With GLLB-SC, we obtain for CdZn2SSe2 (P3m1) a calculated direct gap Eg,dir of 2.280 eV.
With PBEsol, we obtain for WC-type TaAs a unit cell dimension a of 3.375 Å and a c lattice constant of 3.459 Å.
With PBEsol, we obtain for germanium at the silicon position in pyrite-type SiP2 (Pa-3) (1 in 8) a substitution energy E_sub of 0.74 eV.
Calculations on a neutral tin vacancy defect in α-SnO (32-atom cell, O-rich) with PBE+D3(BJ) yield a formation enthalpy of -0.58 eV.